crystal, symmetry, system, method, remark, result
diamond cubic Si, Fd-3m, "Sn on Si's site next to interstitial N, charge +1, Cs symmetry, atom: the defect's N, with 3 Si as neighbours", r2SCAN, the structure may be metastable in r2SCAN, maximum eigenvalue of the atom's 3×3 on-site Hessian block (all other atoms frozen) 36.6 eV/Å²; self-force constant along the middle principal axis with the rest of the lattice frozen 24.6 eV/Å²; self-force constant along the softest principal axis with the rest of the lattice frozen 3.58 eV/Å²
"pristine NiSi(010) in the Pnma setting, where b is the smallest lattice parameter", -, "reaction [C5H14NSi]* + HfCl4 → Cl* + [C5H14NSi]HfCl3* at a full inhibitor layer of (dimethylamino)trimethylsilane (bound by SiMe3(NMe2) → SiC5H14N* + ½ H2; 0.9 per nm²), 1.13 nm² cell, gas at 10 Pa", transition-state theory on r2SCAN+rVV10, "not checked against measurements; the product can fall back, so it assumes a further step that takes 1 s; the slab has a lower form; with estimated vibrations", "log10 of the net turnover frequency in s⁻¹ at 150 °C, neglecting competing reactions -24.2; log10 of the net turnover frequency in s⁻¹ at 250 °C, neglecting competing reactions -19.4; log10 of the net turnover frequency in s⁻¹ at 350 °C, neglecting competing reactions -16.6"
SiO2 on fully strained Si0.75Ge0.25(001) (a_∥ = a_Si), -, "Si dangling bond (backed by two Si and one Ge, a centre of the Pb family) near the interface, 0.9 Å into the Si0.75Ge0.25 from interface 1, total charge 0, reaction: Si-H + HF → Si-F + H2", r2SCAN+rVV10 + transition-state theory with a kT/h prefactor, one path at one site in one model; not checked against measurements, log10 of the forward rate constant (s⁻¹) from the ZPE-corrected barrier at 125 °C -4.7; log10 of the forward rate constant (s⁻¹) from the ZPE-corrected barrier at 400 °C 2.7
regular Zn-O bond near the a-Al2O3/a-InGa3Zn2O8 interface, -, "1.6 Å into the amorphous InGa3Zn2O8 from interface 1, total charge 0, reaction: Zn-O + H2 → Zn-H + H-O", r2SCAN+rVV10 + transition-state theory with a kT/h prefactor, one path at one site in one model; not checked against measurements, log10 of the forward rate constant (s⁻¹) from the ZPE-corrected barrier at 125 °C 7.7; log10 of the forward rate constant (s⁻¹) from the ZPE-corrected barrier at 400 °C 10.1
amorphous In-Ga-Zn-O (In:Ga:Zn = 3:1:2), -, "O vacancy (charge +1; the missing O was bonded to 2 In and 1 Ga; nearest metals Ga at 1.7 Å, In at 2.2 Å, In at 2.4 Å, Ga at 3.2 Å and Zn at 3.4 Å)", r2SCAN, not checked against measurements; a learned potential made the glass; it may ionize in a larger cell; this form is never the stable one in HSE06, "overall ESR hyperfine broadening from In, Ga and H nuclei (standard deviation σ) 101.7 mT; standard deviation of the complete electron paramagnetic resonance line shape from hyperfine coupling to all indium, gallium and hydrogen nuclei but the single largest contributor 50.0 mT; spin participation number divided by the number of atoms in the cell (N ≈ 170) 0.056"
ZnTe, #216, "twinned slab bounded by two (111) twin boundaries three interplanar spacings apart, both faces together, repeated every 53 Å", HSE06 on r2SCAN geometries, not checked against measurements; a shift away from the gap comes only from the repetition, calculated band-gap shrinkage -0.001 eV; VBM shift relative to the perfect crystal 0.006 eV; conduction band offset relative to the perfect crystal (positive upward) 0.008 eV
B2 ZnCu, -, -, RPBE + Boltzmann transport with electron-phonon scattering, the same calculation in r2SCAN missed its lab check on Hall coefficients for a constant mean free path; may not be converged, "ordinary R_H (295 K, B → 0) -0.005 ×10⁻¹⁰ m³/C"
Ta self-diffusion in bulk bcc Ta, -, -, PBEsol, the same calculation in r2SCAN missed its lab check, migration barrier of the Ta vacancy 0.75 eV; migration barrier of the Ta self-interstitial 0.00 eV
4H-SiC, -, "Al_Si–Vac_C complex, 4H polytype, charge 0, spin 1/2, on the hexagonal site of C and the quasi-cubic site of Si, about Cs symmetry, nucleus: Si with 4 C at 1.88 Å, 3.01 Å from the atom with the most spin", r2SCAN on HSE06 geometries, the isotropic part lacks core polarization, isotropic hyperfine constant a(²⁹Si) -29.3 MHz; anisotropic ²⁹Si hyperfine constant b (A∥ = a + 2b) -2.78 MHz
ZnO, -, "In_Zn–Sn_Zn complex, charge +1, atom: In with 4 O at 2.07 to 2.12 Å, part of the defect", r2SCAN, -, ground-state Bader charge of In 1.69 e
"Si0.5Ge0.5(100) with each Si–Ge dimer capped by OH at Si and H at Ge, alternating sides along the row", -, "etch step (*Ge)(*GeH)(*Si)Si(OH) + H2O(g) → (*Ge)(*GeH)Si(OH)2 + *SiH (H2O breaking the Si-Si back bond), at the Si that starts bonded to O at 1.66, Si at 2.36, Ge at 2.40 and Ge at 2.47 Å, whose 2.36 Å bond breaks, 1.22 nm² cell", r2SCAN+rVV10, one random arrangement of the alloy, bond length d_Si–O in the product for the bond formed in the reaction 1.65 Å; bond length d_Si–H in the product for the bond formed in the reaction 1.49 Å
bare Mo(110), -, "Mo atom (in Cl2Mo; bonded to 2 Cl, and to 4 Mo of the surface) of the adsorbed product of the step MoCl3* → MoCl2* + Cl* (earlier: MoCl5 dissociates at its bond to Cl, then the fragment gives Cl to the face), coverage 0.89 per nm²", r2SCAN ΔSCF on r2SCAN+rVV10 geometries, "its lab check passed, but had no case like this; the product may have lower forms; less sure for a transition metal in a compound", "Mo 3d5/2 binding energy (referenced to the Fermi level, calibrated to one measured line) 227.42 eV; Mo 3d5/2 CLS relative to the substrate component -0.48 eV; initial-state contribution to the Mo 3d5/2 core-level shift relative to the substrate peak -0.28 eV; final-state (screening) contribution to the Mo 3d5/2 binding energy shift from the substrate line -0.20 eV"
amorphous In-Ga-Zn-O (In:Ga:Zn = 1:2:1), -, "Ga atom (neighbours O at 1.87, 1.88, 1.90 and 2.02 Å; nearest metal Zn at 2.83 Å; 1.85 Å from the defect) at an O vacancy holding one H (charge 0; as H on metal; the missing O was bonded to 1 In and 2 Ga; nearest metals In at 1.7 Å, Ga at 1.8 Å, In at 2.7 Å, Ga at 2.8 Å and Ga at 3.3 Å)", r2SCAN, not checked against measurements; a learned potential made the glass; it may ionize in a larger cell; this method's Ga and In couplings were 30 to 70% too small in two measured radicals; the isotropic part lacks core polarization; this form is never the stable one in HSE06, a_iso for ⁶⁹Ga 868 MHz; ⁶⁹Ga hyperfine tensor eigenvalue closest to zero 838 MHz; intermediate-magnitude principal value of the ⁶⁹Ga hyperfine tensor 841 MHz; ⁶⁹Ga hyperfine principal value (largest in magnitude) 924 MHz
gas-phase reaction ZrCp2I2 → ZrCp2I + I, -, -, a collision-limit estimate on PBE0-D3(BJ), not checked against measurements, "upper-bound log10 k(p→∞) at 200 °C, with k in s⁻¹ -14.1; upper-bound log10 k(p→∞) at 300 °C, with k in s⁻¹ -8.7; upper-bound log10 k(p→∞) at 400 °C, with k in s⁻¹ -4.9"
polar Pca2₁ ZrO2 with cation-site fractions of 3.12% Y and 3.12% Ta, -, "stress-free, one quasi-random Zr30YTaO64 cell, single domain, axis 1 the long one and 3 along the polarization as counted from fluorite", LDA, not checked against measurements, elastic modulus C11 398 GPa; elastic modulus C22 391 GPa; elastic modulus C33 368 GPa; elastic modulus C23 132 GPa; elastic modulus C13 127 GPa; elastic modulus C12 164 GPa
α-quartz SiO2(0001) with 9.7 F per nm², -, "etch step (*O)2SiF2 + H2O(g) → (*O)SiF2(OH) + *OH (H2O breaking the Si-O back bond), 1.44 nm² cell", r2SCAN+rVV10, one edge is a state of the slab's back, "calculated E_g of the thin slab before reaction, surface states included 6.57 eV; calculated gap between the highest occupied and lowest unoccupied levels of the thin slab at the TS, including surface states 6.54 eV; calculated post-reaction thin-slab bandgap (products adsorbed, surface states included) 6.51 eV"